DFT results

r2SCAN meta-GGA run on SnBeZnSiN4 [Pc, monoclinic] finished: formation enthalpy = -0.71 eV/atom
the study of a defect (r²SCAN, along one configuration coordinate) run on Al4GaAs3P2 [Cmc21, orthorhombic], germanium-on-arsenic substitution finished: room-temperature spectral width of the acceptor emission = 0.22 eV, HR factor of the defect = 3.7
r²SCAN+rVV10 run on CuLu2LiSe4 [R3m, rhombohedral], (11-20) face finished: surface energy per unit area = 0.89 J/m2
r2SCAN meta-GGA run on inverse perovskite InSc3N finished: bulk modulus = 113 GPa
r²SCAN+rVV10 run on TaCsAs2 [C2/c, monoclinic] finished: shear modulus = 6 GPa, Young's modulus of elasticity = 16 GPa
r2SCAN meta-GGA run on Ta2Ti4C4As3 [P-6m2, hexagonal] finished: formation enthalpy = -0.83 eV/atom
HSE06 hybrid DFT run on TiAlYCaO6 [P-1, triclinic] finished: calculated band gap = 4.97 eV
r²SCAN+rVV10 run on Cd2RaAs2 [Pnma, orthorhombic] finished: bulk modulus = 51 GPa
r2SCAN meta-GGA run on Pt5SiSb [P4/mmm, tetragonal] finished: bulk modulus = 211 GPa
r²SCAN+U run on NiV2O6 [P-1] finished: shear modulus = 61 GPa, Young's modulus of elasticity = 154 GPa
r²SCAN+rVV10 run on CdCu2GeSe2S2 [C2, monoclinic] finished: shear modulus = 27 GPa, Young's modulus of elasticity = 71 GPa
r2SCAN meta-GGA run on NbHf15Ge16 [Cm, monoclinic] finished: calculated band gap = 0.00 eV
r2SCAN meta-GGA run on Ca3RbGe4 [Pmmn, orthorhombic] finished: volume per atom = 27.2 Å³/atom
HSE06 hybrid DFT run on MoVZn2RbO8 [C2/c, monoclinic] finished: calculated smallest direct gap = 4.20 eV
r²SCAN+rVV10 run on Au2Cu3 [I4/mmm, tetragonal], (105) face finished: workfunction = 4.91 eV
r²SCAN+rVV10 run on AlMg2CuTe4 [I-4, tetragonal], (103) face finished: surface energy per unit area = 0.58 J/m2
r²SCAN+rVV10 run on Cd2SF2 [P-3m1, trigonal] finished: ionisation energy of a hydrogen-like donor = 19.0 meV, effective Bohr radius of a hydrogenic donor = 27.2 Å, ε_static (point-charge screening) = 13.8
r²SCAN+rVV10 run on Sn2BaTlN2 [P-3m1, trigonal] finished: mass per unit volume = 7.95 g/cm^3, E_compound − E_competing phases = 216 meV per atom, cohesive energy = 3.68 eV/atom, N(E_F) = 0.27 per eV per atom
r²SCAN, against HSE06's band edges run on ZnCuLiSiS4 [P-421m, tetragonal], phosphorus-on-sulfur substitution finished: donor ionization energy = 2.51 eV, energy of the defect's acceptor level (E_VBM = 0) = 1.44 eV, deepest defect level measured from the nearest band edge = 1.44 eV
r2SCAN meta-GGA run on karrooite (Ti2MgO5) [Cmcm, orthorhombic], (023) face finished: surface energy per unit area = 0.87 J/m2
optB86b-vdW run on BiO(NO3) [P21/c] finished: calculated band gap = 2.78 eV
r²SCAN+rVV10, against HSE06's band edges run on BSe [P63/mmc], interstitial H (remark: relaxed again to a c axis 12% shorter than its try's) finished: donor ionization energy = 1.38 eV, energy of the defect's acceptor level (E_VBM = 0) = 1.11 eV, deepest defect level measured from the nearest band edge = 1.11 eV, formation energy of interstitial H⁺ with the Fermi level at the valence band maximum = 1.31 eV
HSE06 hybrid DFT run on Sc2Ge3Cl12 [P31m] finished: calculated band gap = 3.73 eV
r2SCAN meta-GGA run on Cd3Cs2S4 [Ibam, orthorhombic] finished: volume per atom = 30.4 Å³/atom